Computed values

Q: What does HISS give for an As dangling bond with one As, one Ga and one In back-bond near the Al$_2$O$_3$/As-terminated In$_{0.5}$Ga$_{0.5}$As(001) interface (1.4 Å into the In0.5Ga0.5As from interface 2, the lower As-terminated (001) face of In0.5Ga0.5As against Al2O3, total charge 0, reaction: As-H → H in one of that atom's back bonds) (remark: one path at one site in one model; the bonds that change differ from those named; the reactants have a lower arrangement; not checked against measurements)?
A: The energy of the initial state relative to the neutral passivated site alone is 0.36 eV.

Q: What does r2SCAN with half a core hole give for an O atom (neighbours Ga at 1.87 Å (which has 4 O), In at 2.22 Å (5 O), In at 2.22 Å (5 O), In at 2.23 Å (6 O)) in amorphous phase of In-Ga-Zn-O with 2:1:3 cation stoichiometry (melt-quench model no. 3, without defects, 1 eV smearing, energy calibration from the experimental ZnO peak position) (remark: not checked against measurements; a learned potential made the glass)?
A: The X-ray absorption cross-section σ at O K-edge peak 1 of 4 is 0.94 Mb, the cross section at the 2nd of 4 maxima in the O K-edge NEXAFS is 1.03 Mb, the photoabsorption cross-section σ at the 3rd of 4 O K-edge peaks is 0.90 Mb and the maximum cross-section of the 4th of 4 peaks in the O K-edge absorption spectrum is 0.45 Mb.

Task: estimate the DFT-r2SCAN result for a regular Si-Si bond with 2 added H atoms near the SiO$_2$/Si$_{0.75}$Ge$_{0.25}$(001) interface, Si$_{0.75}$Ge$_{0.25}$ strained to Si (within Si$_{0.75}$Ge$_{0.25}$, 1.5 Å from interface no. 1) (remark: one site in one model; includes a wider rearrangement of the stack; its depth differs with its charge; not checked against measurements).
Answer: passivation reaction energy relative to H$_2$ molecules, with the Fermi level at Si$_{0.75}$Ge$_{0.25}$ midgap (negative if exothermic) 0.60 eV

Q: What does DFT-HSE06 give for Ga on Al's site next to Y on Al's site in wurtzite AlN (space group P63mc) (charge +1, spin 1/2, about C1 symmetry, nucleus: Al with 4 N at 1.85 to 1.90 Å, 5.23 Å from the atom with the most spin) (remark: the isotropic part lacks core polarization)?
A: The smallest-magnitude principal value of the ²⁷Al hyperfine tensor is 3.94 MHz, the intermediate-magnitude principal component of A(²⁷Al) is 4.34 MHz and the aluminum-27 A-tensor principal value with the largest magnitude is 4.56 MHz.

Q: What does DFT-HSE06 give for a nearest-neighbor F$_{O}$–Al$_{Si}$ pair in HfSiO$_4$ (space group I4$_1$/amd) (charge -1, spin 1/2, about Cs symmetry, nucleus: Si with 4 O at 1.60 to 1.63 Å, 3.6 Å from the atom with the most spin) (remark: this charge is never the stable one; the isotropic part lacks core polarization)?
A: The ²⁹Si principal hyperfine coupling constant (smallest in magnitude) is 0.13 MHz, the median-magnitude eigenvalue of A(²⁹Si) is 0.91 MHz and the ²⁹Si HF tensor principal value A$_{ii}$ (largest in magnitude) is -2.76 MHz.

Q: What does HISS give for O-site vacancy in the amorphous phase of SnO$_2$ (24 sampled electron trap sites, E$_F$ at the CBM) (remark: a learned potential made the glass; not checked against measurements)?
A: The site fraction with stable q = +2 is 67 % and the site fraction with stable q = 0 is 33 %.

Task: estimate the DFT-HSE06 result for a nearest-neighbor Si$_{In}$–O$_{P}$ pair in zinc-blende InP (space group F$\bar{4}$3m) (lowest-energy configuration for each charge state).
Answer: E$_f$(strained) − E$_f$(unstrained) for q = +2 at E$_F$ = E$_{VBM}$, hydrostatic ΔV/V$_0$ = -1.5% -78 meV, E$_f$(strained) − E$_f$(unstrained) for q = +2 at E$_F$ = E$_{VBM}$, hydrostatic ΔV/V$_0$ = +1.5% 64 meV, change in defect formation energy at -2% biaxial strain in the (001) plane, most favorable orientation, charge state +2, Fermi level at the VBM -99 meV, change in defect formation energy at +2% biaxial strain in the (001) plane, most favorable orientation, charge state +2, Fermi level at the VBM 249 meV, formation enthalpy change of the defect in charge state +2 with uniaxial loading along [110] to -1% strain, preferred orientation, Fermi energy at the valence-band edge 10 meV and formation enthalpy change of the defect in charge state +2 with uniaxial loading along [110] to +1% strain, preferred orientation, Fermi energy at the valence-band edge 47 meV

Task: estimate the r2SCAN+rVV10 result for WF6 adsorbed on fluorinated rutile GeO2(110), with 5.6 terminal F and 5.6 bridging F per nm² (coverage 0.93 per nm², intact).
Answer: net QTAIM charge of the adsorbate 0.00 e and adsorption-induced vacuum level shift -0.10 eV

Task: estimate the DD-PBE0 result for oxygen vacancy in 2:3:1 amorphous In-Ga-Zn oxide (In:Ga:Zn cation ratio) (remark: a learned potential made the glass; not checked against measurements).
Answer: std. dev. over samples of the long-range hopping barrier from the deepest site, charge +2 0.25 eV

Task: estimate the r2SCAN+rVV10 result for the etch step (*N)(*O)2Si(NH2) + HCl(g) → (*N)(*O)2SiCl + NH3(g) (HCl replacing NH2) on amorphous Si$_2$N$_2$O with 1.7 × 10¹⁴ NH$_2$/cm², 3.4 × 10¹⁴ OH/cm² and 3.4 × 10¹⁴ NH/cm² (Si center, neighbors before reaction O (1.63 Å), O (1.64 Å), N (1.71 Å) and N (1.72 Å), scission of the 1.71 Å bond, 1.18 nm² cell) (remark: its edge-sharing tetrahedra may be unusually reactive; one patch of a glass that a learned potential made; one site of one small amorphous model; the surface is metastable, as it has a lower form).
Answer: ZPE(separated products) − ZPE(separated reactants) 0.07 eV

Task: estimate the harmonic transition-state theory on RPBE//rev-vdW-DF2 result for CH$_2$CHCH$_2$* → CH$_2$CHCH* + H* (MnP-type RhSi(011), b < a < c, Si-terminated, precovered with 10.1 Si nm⁻²) (lateral cell area: 1.58 nm²) (remark: the surface itself rearranges; the search may have missed a lower arrangement of the layer).
Answer: log10 of the reverse rate constant in s⁻¹ at 300 °C, per site at unit coverages -3.3

Task: estimate the transition-state theory with Eckart tunneling on r2SCAN-D4//ωB97X-D3(BJ) result for the gas-phase protolysis Si(CH3)3(N(CH3)2) + CH3CH2OH → Si(CH3)2(N(CH3)2)(OCH2CH3) + CH4 (remark: the same calculation in ωB97M-V missed its lab check on rates).
Answer: log10 rate constant (cm3 molecule-1 s-1, 100 °C, high-P limit) -38.6, log10 rate constant (cm3 molecule-1 s-1, 200 °C, high-P limit) -33.8, log10 rate constant (cm3 molecule-1 s-1, 300 °C, high-P limit) -30.7 and log10 rate constant (cm3 molecule-1 s-1, 400 °C, high-P limit) -28.4

Task: estimate the LAK on r2SCAN geometries result for an O atom (bonded to 4 In; 3.18 Å from the defect) at interstitial H (charge -1; as H on metal; nearest metals In at 1.8 Å, In at 2.7 Å, Zn at 2.9 Å, In at 2.9 Å and Zn at 3.5 Å) in amorphous InZnO_x (In/Zn = 1/1) (remark: such values missed their lab check; a learned potential made the glass; the structure isn't a minimum in HSE06; usually not the lowest form at this charge).
Answer: ¹⁷O NMR quadrupolar coupling parameter C_Q 1.99 MHz

Q: What does optB88-vdW on rev-vdW-DF2 geometries give for an ordered monolayer of the sulfonic acid C18H38O3S (R-SO3H → RSO3* + H*, R = octadecyl, H* on a surface anion) on bare TiO$_2$(110) in the rutile structure (remark: this kind of calculation missed its lab check; sensitive to the slab's thickness; at one density or more, not every molecule is bonded to the surface; at one density or more, protons moved, so the layer isn't quite the equation's product)?
A: The SAM packing density with the lowest energy per adsorbate (2.61 vs 3.49 vs 5.23) is 2.61 molecules/nm².

Q: What does PBEsol ΔSCF on r2SCAN geometries give for an O atom (bonded to 3 Al at 1.87 to 1.93 Å and 1 Ti at 2.20 Å; bonded to the added Al; 2.1 Å into the amorphous Al2O3 from the electrode's outer plane) at Al on N's site (2.1 Å into the amorphous Al2O3 from the electrode's outer plane) in a stack of amorphous Al$_2$O$_3$ film with TiN(001) top and bottom electrodes and 5.2 × 10¹⁴ cm⁻² of extra oxygen (remark: atoms' shifts narrowly missed their lab check; one small model of the interface; the stack has a lower, rebuilt form; includes a wider rearrangement of the stack; atoms move off their sites; the oxide's binding energies are probably too high)?
A: The Fermi-level-referenced O 1s binding energy (calibrated with one measured line) is 531.94 eV.

Q: What does r2SCAN+rVV10//rev-vdW-DF2 give for the reaction Ru(dmpd)2* → Ru(CH3C(CH2)CHC(CH2)CH2)(dmpd)* + H* on Ru(10-15) precovered with 5.9 O per nm² (1.69 nm² cell, dmpd: 2,4-dimethylpentadienyl) (remark: the same calculation in rev-vdW-DF2 missed its lab check on clean surfaces' barriers; the layer rearranges into a higher form than its reference, and a lower one may exist; the search may have missed a lower arrangement of the layer)?
A: The forward barrier E$_a$,fwd, referenced to the adsorbed reactant is 0.55 eV and the transition-state energy relative to the gas-phase reactant is -2.83 eV.

Q: What does ωB97X-D3(BJ) give for the product complex of the gas-phase protolysis Al(CH3CH(CH3)O)(CH3)2 + CH3SH → Al(CH3S)(CH3)2 + CH3CH(CH3)OH (spin multiplicity 1)?
A: The H–O distance (bond formed in the reaction) is 0.97 Å and the H-O MBO (bond formed on reaction) is 0.89.

Task: estimate the DFT-r2SCAN result for Si$_{Ga}$ in zinc-blende GaP (space group F$\bar{4}$3m) (defect with full tetrahedral symmetry, q = +1).
Answer: average Si–P bond length (4 bonds of the defect Si, 64-site supercell, single k-point) 2.286 Å and total spin moment m$_{spin}$ 0 Bohr magnetons

Q: What does DFT-r2SCAN give for the nearest metal to an H on metal at interstitial H (charge -1) in amorphous GaZnO_x (Ga/Zn = 2/1) (remark: such values missed their lab check; a learned potential made the glass; some sites include a lasting rearrangement of the glass; most sites probably have a lower form)?
A: The magnitude of the strongest ⁷¹Ga NMR quadrupolar coupling C_Q among 24 such Ga sites is 36.1 MHz, the 1σ spread of the ⁷¹Ga NQCC (C_Q, absolute value) across 24 Ga-occupied sites is 8.4 MHz, the average absolute C_Q of ⁷¹Ga, 15 sites with 3 O and 1 H neighbours is 20.8 MHz and the average absolute C_Q of ⁷¹Ga, 8 sites with 4 O and 1 H neighbours is 22.3 MHz.

Task: estimate the rev-vdW-DF2//r2SCAN+rVV10 result for the etch step (*Ge)2GeCl2 + HCl(g) → (*Ge)GeCl3 + *GeH (HCl breaking the Ge-Ge back bond; once the site has reacted with 1 HCl) on Ge(111) with a monolayer of H (one on each outermost Ge atom) (1.25 nm² slab model) (remark: r2SCAN+rVV10 missed its lab check on barriers).
Answer: activation energy from the adsorbed state 1.60 eV, TS energy relative to isolated reactants 1.34 eV and reverse barrier 1.35 eV

Task: estimate the G0W0@ωB97X-D3(BJ)//ωB97X-D3(BJ) result for gaseous MoCl4(NEtMe) (name: tetrachloro(ethylmethylamido)molybdenum) (remark: not checked against measurements).
Answer: binding energy of occupied level 19 counted down from the HOMO, degenerate levels counted once 17.3 eV, binding energy of occupied level 20 counted down from the HOMO, degenerate levels counted once 17.8 eV, binding energy of occupied level 21 counted down from the HOMO, degenerate levels counted once 20.8 eV, binding energy of occupied level 22 counted down from the HOMO, degenerate levels counted once 23.2 eV, binding energy of occupied level 23 counted down from the HOMO, degenerate levels counted once 23.8 eV and binding energy of occupied level 24 counted down from the HOMO, degenerate levels counted once 24.7 eV

Q: What does harmonic transition-state theory on r2SCAN+rVV10//rev-vdW-DF2 give for the reaction MoO(acac)2(OH)* + H* → MoO(acac)2* + H2O* on Mo(111) (acac: acetylacetonate) (remark: the same calculation in rev-vdW-DF2 missed its lab check on barriers; close to its periodic image, so may depend on the cell's size; the barrier may be far too high, as the path may not begin at the reactant's lowest pose; only an estimate, as no saddle converged)?
A: The 200 °C forward rate constant per site at unit coverages, log10(k/s⁻¹) is -19.5, the 300 °C forward rate constant per site at unit coverages, log10(k/s⁻¹) is -13.8 and the 400 °C forward rate constant per site at unit coverages, log10(k/s⁻¹) is -9.8.

Q: What does r2SCAN with semicore states give for an O atom (bonded to 1 Ga and 2 Zn at 1.86 to 1.95 Å) in amorphous In-Ga-Zn oxide (In:Ga:Zn = 1:1:4) (defect-free, quenched sample 5) (remark: such values missed their lab check; a learned potential made the glass)?
A: The ¹⁷O NMR quadrupolar coupling parameter C_Q is 5.70 MHz.

Q: What does harmonic transition-state theory on rev-vdW-DF2 give for the reaction cyclo[C(CH2O)CHCHCHCH]* → cyclo[C(CHO)CHCHCHCH]* + H* on Ir(100) (remark: this method missed its lab check on barriers)?
A: The log10 of the forward rate coefficient in s⁻¹ at 200 °C is 7.6, the log10 of the forward rate coefficient in s⁻¹ at 300 °C is 8.6, the log10 of the forward rate coefficient in s⁻¹ at 400 °C is 9.3 and the log10 of the reverse rate constant in s⁻¹ at 300 °C, per site at unit coverages is 6.3.

Q: What does LAK on r2SCAN geometries give for Tl-doped 3C-SiC (F-43m) with 3.12% of the Si sites substituted (1.5×10²¹ cm⁻³) (neutral dopants in a periodic supercell, undoped r2SCAN lattice parameters, without SOC) (remark: not checked against measurements; its carriers are neither clearly free nor bound)?
A: The magnetic moment per dopant atom is 0.99 Bohr magnetons, the μ(Tl) is 0.08 Bohr magnetons and the moment carried by the atoms neighbouring thallium is 0.29 Bohr magnetons.

Q: What does DFT-r2SCAN give for a nearest-neighbor Ti$_{In}$–N$_{O}$ pair in cubic In$_2$O$_3$ (defect charge +3, C1 point symmetry)?
A: The N–O bond length at the defect is 1.357 Å and the total spin moment m$_{spin}$ is 1 Bohr magnetons.

Q: What does rev-vdW-DF2 give for an ordered monolayer of the thiol C12H10S (R-SH → RS* + H*, R = biphenyl-4-yl, H* on a surface anion) on bare wurtzite ZnO(10-10) (2.98 molecules per nm², 1 per cell) (remark: not checked against measurements)?
A: The average reaction energy per adsorbate (uncoated surface and gas as reference, negative = favourable) is -2.65 eV and the reaction energy per unit area relative to the uncoated surface and gas-phase molecules (negative = favorable) is -7.9 eV/nm².

Task: estimate the RPBE//r2SCAN+rVV10 result for the ligand transfer F* + AlCl(CH3)2 → Cl* + AlF(CH3)2, which hands Cl to a top Al atom (originally bonded to 5 F; already with 1 Cl in place of as many F) on α-AlF3(01-12) at its fivefold site (1.92 nm² cell) (remark: r2SCAN+rVV10 missed its lab check on barriers; a lower path may exist; other bonds change too; the products lie above the transition state; the saddle covers only part of the step; the saddle may be that of another motion).
Answer: activation barrier from the start of the path 0.48 eV and transition state energy with respect to the separated reactants 0.23 eV

Q: What does DFT-r2SCAN give for an O atom (bonded to 3 In; 3.68 Å from the defect) at interstitial H (charge +1; as a hydroxyl; nearest metals Zn at 2.4 Å, Zn at 2.5 Å, In at 2.6 Å, Ga at 2.6 Å and Ga at 2.8 Å) in amorphous phase of In-Ga-Zn-O with 4:1:1 cation stoichiometry (remark: such values missed their lab check; a learned potential made the glass)?
A: The ¹⁷O NMR quadrupolar coupling parameter C_Q is 5.94 MHz and the quadrupolar asymmetry is 0.16.

Task: estimate the DFT-r2SCAN result for VAl3 (space group I4/mmm) (D022 structure, in tension along [100], other stresses relaxed) (remark: run without spin, though a magnetic state lies lower at the highest stress).
Answer: true stress at 1% elongation 2.02 GPa, true stress at 2.5% elongation 5.02 GPa, true stress at 5% elongation 9.80 GPa, true stress at 7.5% elongation 14.2 GPa, true stress at 10% elongation 17.9 GPa and true stress at 12.5% elongation 20.6 GPa

Q: What does RPBE//r2SCAN+rVV10 give for the reaction Hf* + 4 F* + 2 THF(g) → Hf vacancy + HfF4(THF)2(g) at a top Hf atom (originally bonded to 6 F) on HfF$_4$ (100) surface (A = 1.52 nm² per surface cell) (remark: not checked against measurements)?
A: The net reaction energy per atom removed is -0.02 eV.

Task: estimate the RPBE//r2SCAN+rVV10 result for the removal of one surface atom as H2O(g) on rearranged model of free-OH-bearing amorphous SiO$_2$ with HF adsorbed at an areal density of 0.7 nm⁻² (A = 1.45 nm² per surface cell) (remark: not checked against measurements; a rebuilt layer, which a real surface needn't reach; an upper bound; one patch of a glass that a learned potential made).
Answer: removal energy of the most easily removed site found, with surface species providing any ligands 4.39 eV